Computed values

compound	space group	system	functional	remark	result
the reaction Ru(C2H5)Cp(CO)2* + O* → Ru(CH3CH)Cp(CO)2* + OH* on Ru(0001) precovered with 5.0 O per nm²	-	1.59 nm² cell	harmonic transition-state theory on r²SCAN+rVV10//rev-vdW-DF2	the same calculation in rev-vdW-DF2 missed its lab check on clean surfaces' barriers; may be too fast, as any rise to the separated fragments isn't counted	log10 of the forward rate constant in s⁻¹ at 200 °C, per site at unit coverages 2.1; log10 of the forward rate constant in s⁻¹ at 300 °C, per site at unit coverages 3.9; log10 of the forward rate constant in s⁻¹ at 400 °C, per site at unit coverages 5.3
gas-phase dissociation W(CO)4(NCMe) → W(CO)3(NCMe) + CO	-	NCMe: acetonitrile	ωB97M-V//ωB97X-D3(BJ)	not checked against measurements	BDE(0 K) 1.75 eV
SiH₂CH₃* → SiHCH₃* + H* on the Si-terminated C54-TiSi₂(111) surface	-	-	rev-vdW-DF2	-	dTS(Si-H), breaking bond 2.02 Å; absolute value of the transition-state imaginary frequency, frozen slab 53 cm-1; Bader charge on the adsorbate in the transition state (net) -0.35 e; ΔZPE‡ (forward) -0.06 eV
diamond cubic Si	Fd-3m	vanadium (V, which isn't a vacancy) on Si's site, charge -1, spin 1, about Td symmetry, nucleus: V with 4 Si at 2.44 to 2.45 Å, part of the defect and with the most spin	PBEsol on HSE06 geometries	transition-metal guests' couplings missed their lab check; the orbital term is left out, and may be large	isotropic ⁵¹V hyperfine coupling constant -22.8 MHz; vanadium-51 axial hyperfine parameter b (with A∥ = a + 2b) 0.00 MHz